{"compound": "Ti replacing Si at the (101) twin boundary in NiSi with the MnP structure", "system": "substitutional at the most compressed Si site, one solute per 1.01 nm²", "method": "r2SCAN", "remark": "not checked against measurements", "segregation energy from a substitutional site in bulk NiSi (negative if bound) [eV]": -0.25}
{"compound": "amorphous Al2O3 capacitor with TaN(001) electrodes", "system": "O atom (bonded to 3 Al at 1.74 to 1.79 Å; 4.7 Å into the amorphous Al2O3 from the electrode's outer plane) in a stack", "method": "r2SCAN ΔSCF", "remark": "atoms' shifts narrowly missed their lab check; one small model of the interface; the stack has a lower, rebuilt form; the oxide's binding energies are probably too high", "core-level O 1s binding energy (from the Fermi level, calibrated to one measured line) [eV]": 533.07}
{"compound": "bare InAs(110)", "system": "band of the C-H stretch of CH3 bonded to N (the higher in wavenumber of 2 such; 2 modes per cell) at the reacting site after the step SiMe3(NMe2) → SiMe3* + NMe2*, in-plane cell area of 1.6 nm²", "method": "rev-vdW-DF2", "remark": "the product may have lower forms", "harmonic wavenumber (intensity-weighted mean) [cm-1]": 2851}
{"compound": "dimer-reconstructed Si(100)-(2×1) surface with each dimer atom capped by one Cl", "system": "etch step (*Si)2(*SiCl)SiCl + Cl(g) → (*Si)2SiCl2 + *SiCl• (Cl• breaking the Si-Si dimer bond; biaxially strained by +2%), surface area of 1.23 nm² per cell", "method": "HSE06-D3(BJ)//r2SCAN+rVV10 with a CCSD(T) cluster correction", "remark": "not checked against measurements; without the halogen atom's spin-orbit coupling", "adsorption energy before reaction (negative if bound) [eV]": -0.07, "reaction energy (from the separated reactants to the product) [eV]": -1.60}
{"compound": "Co substituting for Cu at the Al-terminated θ-CuAl2(001)/bilayer graphene coincidence interface", "system": "lowest-energy site, 1 solute per 1.08 nm² of interface area, 3:20 surface unit-cell matching, 15° relative rotation, graphene strains 3.5% and -0.4%", "method": "r2SCAN+rVV10", "remark": "an idealized interface, with no sites tried inside the graphene", "shortest Co-Al distance from the solute [Å]": 2.37, "shortest Co-Cu distance from the solute [Å]": 2.41, "Voronoi volume of the Co solute [Å³]": 11.8}
{"compound": "A-lanthanum oxide", "system": "interstitial H neighboring a Sr dopant on a La site (H_i–Sr_La), charge -1, spin 1/2, about Cs symmetry, nucleus: O with 3 La at 2.32 to 2.34 Å, 1 H at 2.47 Å and 1 Sr at 2.58 Å, 2.47 Å from the atom with the most spin", "method": "PBEsol on HSE06 geometries", "remark": "this charge is never the stable one", "isotropic ¹⁷O hyperfine coupling a [MHz]": -8.08, "axial ¹⁷O hyperfine coupling b (A∥ = a + 2b) [MHz]": -10.8, "quadrupole coupling eQVzz/h of ¹⁷O [MHz]": -0.81, "net spin on the atom (in its Voronoi cell) [electrons]": 0.066}
{"compound": "initially clean TiN(100) with 5.6 H atoms added per nm²", "system": "recoil ejection of TiH from the surface, TiH with its shared ligands kicked outward normal to the surface, its Ti bonded to 4 surface N atoms and its H atoms making 3 bonds to surface Ti, Ti 2.37 Å under the uppermost atom, 0.71 nm², 0 K", "method": "PBEsol on r2SCAN geometries", "remark": "not checked against measurements", "frozen-atom removal energy (to take neutral TiH far away with every atom frozen) [eV]": 10.25}
{"compound": "reaction Al(CH3CH(CH2)CH3)3(g) + NiCp(NO)(g) → NiAl(s) + 4/5 CpH(g) + CH3CH(CH3)CH3(g) + 2 CH3C(CH2)CH3(g) + CO(g) + 3/5 H2(g) + 1/2 N2(g)", "method": "r2SCAN+rVV10//rev-vdW-DF2", "remark": "this method missed its lab check, putting depositions too far uphill", "electronic reaction energy [eV]": -1.47, "reaction free energy with each gas at 1 bar (200 °C) [eV]": -4.59, "reaction free energy with each gas at 1 bar (300 °C) [eV]": -5.17, "reaction free energy with each gas at 1 bar (400 °C) [eV]": -5.75}
{"compound": "monoclinic hafnium oxide", "system": "Si dopant on a Hf site neighboring a C dopant on an O site (SiHf–CO), O site, CN = 3 (Hf), d_avg = 2.08 Å, M = 1 μB (q = +3), 0 μB (q = +2)", "method": "HSE06", "remark": "it has rearranged away from the named sites", "mass-weighted displacement ΔQ between the charge states (+3/+2) [amu^½ Å]": 2.70, "largest displacement of an atom between the charge states (+3/+2) [Å]": 0.25}
{"compound": "germanium (Ge)", "system": "S on a lattice site neighboring C on a lattice site (SGe–CGe), at the measured lattice, charge +1, spin 1/2, about C3v symmetry, nucleus: Ge with 4 Ge at 2.44 to 2.50 Å, 3.9 Å from the atom with the most spin, mean of 6 alike", "method": "DD-PBE0 on HSE06 geometries", "net spin on the atom (in its Voronoi cell) [electrons]": 0.009}
{"compound": "amorphous multicomponent oxide with In, Ga and Zn cations in a mole ratio of 1:4:1", "system": "O atom (bonded to 3 Ga; 2.34 Å from the defect) at an O vacancy (charge 0; the missing O was bonded to 3 Ga; nearest metals Ga at 1.5 Å, Ga at 1.7 Å, Ga at 2.5 Å, Ga at 3.3 Å and Ga at 3.5 Å)", "method": "r2SCAN", "remark": "such values missed their lab check; a learned potential made the glass", "quadrupole coupling C_Q of ¹⁷O [MHz]": 4.61, "field-gradient asymmetry η": 0.25}
{"compound": "rhombohedral LaAlO3", "space_group": "R-3c", "system": "Sb on Al's site, net spin 0 μB at charge +2 and 1 μB at charge +1", "method": "DD-r2SCAN", "remark": "one charge is never the lowest (negative U); such values missed their lab check", "vertical photoionization energy (electron release from charge +1) [eV]": 2.37, "vertical emission energy if radiative (hole capture at charge +1) [eV]": 3.88}
{"compound": "α-cristobalite SiO2(101) with 4.9 F per nm²", "system": "Cl atom (bonded to Ta; Cl-Ta 2.23 Å) of intact adsorbed TaCl5, coverage 0.61 per nm²", "method": "r2SCAN on r2SCAN+rVV10 geometries", "Bader charge of Cl (ground state) [e]": -0.44, "Bader charge of Cl (with the core hole, counting its charge) [e]": 0.16, "adsorbate's gain of Bader electrons with the core hole (which overstates the charge transfer)": 0.06}
{"compound": "aluminum fluoride (AlF3)", "system": "primary Al recoil, α-AlF3, CN = 6 (F), 176 atoms, 0 K, knock-on along the Miller–Bravais direction [1 -0.14 -0.86 -0.18], 22° from the closest bond, miss distance 0.5 Å to the F atom 4.1 Å in front, one MD run with 56.3 eV PKA energy", "method": "RPBE on r2SCAN geometries", "remark": "not checked against measurements", "energy stored in the relaxed damage [eV]": 5.60}
{"compound": "a Si dangling bond (backed by three Si) near the interface of HfO2 on Si(001)", "system": "0.7 Å into the Si from interface 2, the lower (001) face of Si against HfO2, total charge 0, reaction: Si• + H2O → Si-OH + H", "method": "RPBE", "remark": "one path at one site in one model; the bonds that change differ from those named; the released atom ends up bonded, not free; only one step of a longer route, starting from an intermediate; not checked against measurements", "reverse barrier [eV]": 1.62}
{"compound": "gallium nitride (GaN)", "system": "interstitial N neighboring a Fe dopant on a Ga site (N_i–Fe_Ga), M_tot = 4 μ_B at q = 0, M_tot = 3 μ_B at q = -1", "method": "HSE06", "transition level above valence band (0/-1) [eV]": 2.58, "transition level below conduction band (0/-1) [eV]": 0.64}
{"compound": "amorphous multicomponent oxide with In, Ga and Zn cations in a mole ratio of 3:2:1", "system": "Ga atom (bonded to 4 O; 3.90 Å from the defect) at interstitial H (charge -1; as a hydroxyl; nearest metals Ga at 2.6 Å, Ga at 2.6 Å, In at 2.6 Å, Ga at 2.6 Å and In at 2.7 Å)", "method": "HSE06 on r2SCAN geometries", "remark": "such values missed their lab check; a learned potential made the glass; it may ionize in a larger cell; metals trap two of the electrons, and in HSE06 such forms are almost never as stable as charge +1", "quadrupole coupling C_Q of ⁷¹Ga [MHz]": -18.1}
{"compound": "amorphous As2Se3", "system": "reaction Se-Se + H2O → Se-OH + H-Se of one molecule with one Se-Se bond, at one 2.36 Å bond picked for a low transition state, with the attacked Se bonded to 1 Se and 1 As, and the leaving Se to 1 Se and 1 As at an angle of 99° to the bond", "method": "r2SCAN on r2SCAN+rVV10 geometries", "remark": "not checked against measurements; a learned potential made the glass", "energy of the molecule beside the bond before it reacts (relative to the free gas and the empty glass) [eV]": -0.01}
{"compound": "amorphous oxide of In and Ga in the atomic ratio 1:5", "system": "Ga atom (bonded to 5 O; 3.29 Å from the defect) at an O vacancy holding two H (charge 0; as two H on metals; the missing O was bonded to 3 Ga; nearest metals Ga at 1.9 Å, Ga at 1.9 Å, Ga at 2.1 Å, Ga at 3.1 Å and Ga at 3.6 Å)", "method": "r2SCAN", "remark": "not checked against measurements; a learned potential made the glass; with the core hole its sign may differ", "initial-state Ga 1s binding-energy shift (relative to its element's mean in the defect-free film) [eV]": -0.03, "initial-state Ga 1s binding-energy shift (relative to the same atom without the defect) [eV]": 0.02}
{"compound": "monoclinic ZrO2", "space_group": "P21/c", "system": "Ga on Zr's site, charge +1, spin 1, about C1 symmetry, nucleus: O with 3 Zr at 2.03 to 2.18 Å, 2.89 Å from the atom with the most spin", "method": "r2SCAN on HSE06 geometries", "remark": "a lower, rearranged state exists", "quadrupole coupling eQVzz/h of ¹⁷O [MHz]": -1.06, "net spin on the atom (in its Voronoi cell) [electrons]": 0.035}
{"compound": "α-Al2O3", "space_group": "R-3c", "system": "Pt on Al's site, charge -2, spin 1/2, about C1 symmetry, nucleus: O with 3 Al at 1.76 to 1.89 Å and 1 Pt at 2.02 Å, 2.02 Å from the atom with the most spin", "method": "r2SCAN on HSE06 geometries", "remark": "this charge is never the stable one", "quadrupole coupling eQVzz/h of ¹⁷O [MHz]": 1.80, "net spin on the atom (in its Voronoi cell) [electrons]": 0.039}
{"compound": "W substituting for Ga near the a-HfO2/a-InGaZnO4 interface", "system": "6.1 Å deep in a-InGaZnO4, measured from interface 1", "method": "HSE06", "remark": "one site in one model; shallow levels aren't counted; includes a wider rearrangement of the stack", "stable charge across the gap of amorphous InGaZnO4 [e]": 3}
{"compound": "pyridine adsorbed on β-Si3N4(10-10) with 4.5 NH2 and 4.5 NH per nm²", "system": "coverage 0.76 per nm², intact", "method": "r2SCAN+rVV10", "deformation energy of the surface [eV]": 0.04, "deformation energy of the adsorbate [eV]": 0.00, "interaction energy of the deformed adsorbate and surface [eV]": -0.63, "nonlocal dispersion term of the adsorption energy [eV]": -0.33}
{"compound": "GaAlAs2 (P-4m2) containing 1.4×10²¹ Mg atoms/cm³ in place of 12.5% of the Ga atoms", "system": "ordered alloy, periodically repeated neutral dopants, lattice constants fixed at the undoped r2SCAN values, no SOC", "method": "r2SCAN", "remark": "the same calculation in HSE06 missed its lab check", "rise of the absorption edge (undoped host with as many holes in rigid bands) [eV]": 0.392, "optical effective mass (undoped host with as many holes in rigid bands) [m_e]": 0.510, "unscreened plasma energy (undoped host with as many holes in rigid bands) [eV]": 1.92}